According to GGA-PBEsol, TiPt2Al in P4/mmm, #123 has a second-order elastic constant C13 of 185.1 GPa, a second-order elastic constant C33 of 285.4 GPa, a second-order elastic constant C44 of 116.2 GPa, a polycrystalline Poisson's ratio ν (Hill average) of 0.330, a longitudinal sound speed in the polycrystalline material of 4.911 km/s and an isotropic aggregate VS of 2.473 km/s.

According to DFT-LDA, In2Al2SeS3 in C2/m, #12 (remark: doubtful: it includes the strain energy of another functional's geometry) has a formation energy from the elements of -0.79 eV atom⁻¹.

According to HSE, Rb4AuI2Cl in P-1, #2 has a calculated E_gap of 3.75 eV.

According to OFR2, Ta2CrOs in P4/mmm, #123 has a mean atomic volume of 15.1 A^3/atom.

At the HSE level, NbZrW2C4 in P2/m shows a DOS within ~0.2 eV of EF of 0.277 states/eV per atom.

According to DFT-LDA, CrGeO3 in Pmma, #51 (magnetic ordering: ferromagnetic) has a DOS within ~0.2 eV of EF of 0.279 states/eV per atom, a DOS spin polarization near EF of 71.24 % and a highest spin magnetic moment among all atomic sites of 3.032 μB.

At the TM level, CoPtSi2 in Pmc21 shows a mean atomic volume of 13.0 A^3/atom.

At the HSE level, GaBr2 (gallium(II) bromide) in P-3m1, #164 (remark: doubtful: it includes the strain energy of another functional's geometry) shows a relative total energy (Cm phase taken as zero) of 329.8 meV per atom.

At the GGA-PBEsol level, La3Hg3Bi4 in I-43d, #220 shows a mean atomic volume of 29.5 A^3/atom.

According to GGA-PBEsol, V2RuPt3Si4 in P-4m2, #115 (15 GPa) has a DOS within ~0.2 eV of EF of 0.581 states/eV per atom, a DOS spin polarization near EF of 58.73 % and a highest spin magnetic moment among all atomic sites of 0.705 μB.

At the vdW-DF3-opt2 level, TiMoTaC3 in P3m1, #156 (16 GPa) shows a mean atomic volume of 10.0 A^3/atom.

At the GGA-PBEsol level, Ca3PSb in Pmmn, #59 shows a longitudinal sound speed in the polycrystalline material of 5.030 km/s, an isotropic aggregate VS of 2.933 km/s and a θD from elastic constants of 318.2 K.

According to DFT-LDA, MnSe in R-3m (remark: doubtful) has an electron band mass of 1.29 m_0.

According to r²SCAN, Cu5CoPd3Pt in Pmm2, #25 has a net magnetic moment μ of 0.22 μB/atom.

At the WC level, AgInS2 (AIS) in R-3m, #166 (remark: doubtful: the gap is so narrow that the bands may be crossed or inverted) shows a calculated E_gap of 0.09 eV. In experiments on AgInS2 (chalcopyrite, I-42d), the band gap is 1.87 eV (direct).

According to HSE, SnSi5C6 in P-4m2, #115 has a calculated smallest direct gap of 2.013 eV.

At the GGA-PBEsol level, TiV2Ga3 in Cmmm shows a θD from elastic constants of 455.7 K.

At the GGA-PBEsol level, A15 V3Pt in Pm-3n (+2% biaxial strain in the (001) plane, other dimensions held) shows a DOS within ~0.2 eV of EF of 1.491 states/eV per atom, an elastic strain energy of 17.91 meV per atom and a mean in-plane stress (negative in compression) of 10.34 GPa.

At the r2SCAN+D3(BJ) level, W2HfS2Se2Te2 in P3m1 shows a calculated E_gap of 0.00 eV.

According to GGA-PBEsol, Sc3BiO7 in Cmcm, #63 has a formation energy from the elements of -2.67 eV atom⁻¹.

At the rev-vdW-DF2 level, Sc2AlInS6 in Cm shows a mass density of 3.331 g/cm³, a mean NN distance of 2.462 angstrom, a b lattice parameter of 3.629 angstrom, a lattice parameter c of 6.518 angstrom and an average distance from the S site to the atoms in its nearest-neighbour shell of 2.588 angstrom.

According to r²SCAN, Pt2SeO in P4/mmm, #123 has a mass density of 13.18 g/cm³, a mean NN distance of 2.443 angstrom, a lattice constant a of 3.536 angstrom, a lattice parameter c of 4.887 angstrom and a mean bond length between the O site and its 6 nearest neighbours of 2.481 angstrom.

At the HSE level, Ti6CoAg in I4/mmm, #139 shows a DOS within ~0.2 eV of EF of 0.546 states/eV per atom, a GH of 56.94 GPa, an aggregate Young's modulus Y (VRH) of 150.1 GPa, a second-order elastic constant C11 of 202.9 GPa, a second-order elastic constant C12 of 90.14 GPa and a second-order elastic constant C13 of 123.9 GPa.

According to GGA-PBEsol, Ba2MoWO6 in Fm-3m, #225 (remark: doubtful) has a GH of 95.78 GPa, an aggregate Young's modulus Y (VRH) of 246.7 GPa, a second-order elastic constant C11 of 355.4 GPa, a second-order elastic constant C12 of 112.6 GPa, a second-order elastic constant C44 of 81.69 GPa and a polycrystalline Poisson's ratio ν (Hill average) of 0.288.

At the GGA-PBEsol level, BiInF6 in R-3, #148 (remark: doubtful: it relaxed to a cell whose proportions differ from the given one's by over 8%) shows a θD from elastic constants of 194.3 K.

According to r²SCAN, Sn4C5 in C2/m, #12 (cell parameters taken from Sn4N5) has a calculated E_gap of 0.00 eV.

At the r²SCAN level, InGa3SbAs3 in P1, #1 (remark: doubtful: the gap is so narrow that the bands may be inverted) shows a hole eff. mass (directional harmonic avg.) of 0.064 m_0.

According to DFT-LDA, Co6PdCu in Pmm2, #25 has a DOS within ~0.2 eV of EF of 0.984 states/eV per atom, a DOS spin polarization near EF of -64.97 % and a highest spin magnetic moment among all atomic sites of 1.596 μB.

At the r²SCAN level, PtRhCo8 in P4/m (+3% biaxial strain in the (001) plane) shows a net magnetic moment μ of 1.67 μB/atom.

At the HLE17 level, Ti3Pt3Ge2Si in Imm2, #44 (+1.6% biaxial strain parallel to (001)) shows an electron band mass of 0.50 m_0.

At the WC level, Ir7Al in Fm-3m shows a DOS within ~0.2 eV of EF of 0.772 states/eV per atom.

According to WC, KAg2BiCl6 in R-3, #148 has a mean atomic volume of 30.2 A^3/atom.